DFT results

1. Sr2AgSb (space group Amm2): r2SCAN+rVV10 real permittivity ε′ at 633 nm 3.0, imaginary permittivity ε″ at 633 nm 14
2. copper selenophosphate (space group #215): DFT-r2SCAN real permittivity ε′ at 633 nm 10, imaginary permittivity ε″ at 633 nm 8.0
3. SrZn2AlGe (space group Imm2): DFT-r2SCAN real permittivity ε′ at 633 nm 11, imaginary permittivity ε″ at 633 nm 19
4. SrYIr4 (space group F-43m): DFT-r2SCAN real permittivity ε′ at 633 nm -15, imaginary permittivity ε″ at 633 nm 36
5. intermetallic La$_3$Zn$_3$In$_2$ (space group #63): DFT-r2SCAN real permittivity ε′ at 633 nm -1.7, imaginary permittivity ε″ at 633 nm 23
6. lanthanum iridium zinc germanide La$_2$Ir$_3$ZnGe$_4$ (space group #115): DFT-r2SCAN real permittivity ε′ at 633 nm -2.4, imaginary permittivity ε″ at 633 nm 12
7. intermetallic Ca$_3$Cu$_9$Al$_2$ (space group #71): DFT-r2SCAN real permittivity ε′ at 633 nm -9.6, imaginary permittivity ε″ at 633 nm 9.0
8. Sc2RhAu6 (space group C2/m): DFT-r2SCAN real permittivity ε′ at 633 nm 3.4, imaginary permittivity ε″ at 633 nm 23
9. intermetallic Sr$_3$Pd$_3$In (space group #63): DFT-r2SCAN real permittivity ε′ at 633 nm -4.8, imaginary permittivity ε″ at 633 nm 9.4
10. zirconium iron boride ZrFe$_4$B$_4$ (space group #137): DFT-r2SCAN real permittivity ε′ at 633 nm 5.4, imaginary permittivity ε″ at 633 nm 25
11. intermetallic LaNbSn (space group #129): DFT-r2SCAN real permittivity ε′ at 633 nm 6.4, imaginary permittivity ε″ at 633 nm 22
12. intermetallic Cu$_2$Ag$_7$ (space group #139): DFT-r2SCAN real permittivity ε′ at 633 nm -15, imaginary permittivity ε″ at 633 nm 1.9